{"compound": "AlInGa6Sb8", "space_group": "F-43m, #216", "method": "r2SCAN", "formation enthalpy [eV per atom]": -0.22}
{"compound": "Zn2SSe", "space_group": "P-4m2, #115", "system": "neutral Se on the S site, 32-atom host supercell, chemical potentials taken from the elemental phases", "method": "PBEsol", "formation energy E_f [eV]": 0.29}
{"compound": "B20 ruthenium monosilicide(001) slab", "system": "slab thickness = 7.0 Å", "method": "RPBE", "work function [eV]": 4.57}
{"compound": "CaIn2", "space_group": "P63/mmc, #194", "system": "neutral Ca on the In site, 36-atom host supercell, In-rich regime", "method": "PW91", "remark": "doubtful: it includes the strain energy of another functional's geometry", "formation energy E_f [eV]": 2.95}
{"compound": "HfZrS2Te2", "space_group": "Pm", "system": "sheet, 2 layers", "method": "LDA", "work function [eV]": 4.99}
{"compound": "CdZn4S4Te(010) slab", "space_group": "R3m, #160", "system": "slab thickness = 8.0 Å", "method": "PBE", "conduction band minimum below the vacuum level [eV]": 3.86}
{"compound": "SbVS4", "space_group": "P-6m2", "system": "Mo substituting for V, 1 in 4", "method": "PBE+D3(BJ)", "remark": "doubtful", "DOS near EF (about ±0.4 eV) [states/eV per atom]": 0.524, "degree of spin polarisation around EF [%]": -2.03, "total magnetic moment per cell [μ_B]": 0.318, "largest local magnetic moment (spin contribution) [μ_B]": 0.108}
{"compound": "NbTe4 (niobium tetratelluride)", "space_group": "P4/mcc, #124", "system": "(110) slab, slab thickness = 18.4 Å", "method": "PET-MAD-S 1.6 (machine-learned potential)", "γ_surf [J m-2]": 0.07}
{"compound": "MgC2 (magnesium dicarbide)", "space_group": "I4/mmm, #139", "system": "(001) slab, slab thickness = 8.4 Å", "method": "r2SCAN", "average distance from each atom to its closest neighbor [angstrom]": 1.568, "separation of the film's two opposite outermost atomic planes [angstrom]": 6.901, "min. internuclear distance [angstrom]": 1.252}
{"compound": "W3Cr2MoN6", "space_group": "R3, #146", "method": "PET-OMat-S (machine-learned potential)", "formation enthalpy [eV per atom]": -0.40}
{"compound": "SrAl4", "space_group": "I4/mmm, #139", "system": "Zn incorporated on the Al sublattice (4-fold site), 1 out of 20", "method": "PET-OMat-S (machine-learned potential)", "substitution energy E_sub [eV]": -0.07}
{"compound": "Pt3Pd2Ni3Si4", "space_group": "Pm, #6", "system": "neutral Pt on the Ni site (4-fold site), 24-atom host supercell, chemical potentials taken from the elemental phases", "method": "MACE-MPA-0 (machine-learned potential)", "formation energy E_f [eV]": -0.06}